Compound & Space group & Functional & Result \\
\hline
CuGa2O2(PO4) & #12 & HSE06 hybrid DFT & computed least direct gap 3.16 eV; computed band gap with spin-orbit coupling 3.15 eV; density 2.86 g/cm³; energy above competing phases 30 meV/atom \\
LiAgAu2Ti2O6 & #5 & HSE06 hybrid DFT & computed least direct gap 1.98 eV; computed band gap with spin-orbit coupling 1.89 eV \\